Calculated properties

glassy InGaZnO4, O atom (bonded to 1 In and 2 Ga; 3.35 Å from the defect) at an O vacancy holding one H (charge +1; as H on metal; the missing O was bonded to 1 In, 1 Ga and 2 Zn; nearest metals Ga at 1.9 Å, In at 2.3 Å, Zn at 2.6 Å, Zn at 3.1 Å and In at 3.6 Å) by r²SCAN (remark: not checked against measurements; a learned potential made the glass; includes a lasting rearrangement of the glass; without the cell's charged background, about 0.2 eV higher per unit of positive charge; with the core hole its sign may differ) => initial-state O 1s binding-energy shift (relative to its element's mean in the defect-free film) 0.14 eV, initial-state O 1s binding-energy shift (relative to the same atom without the defect) 0.06 eV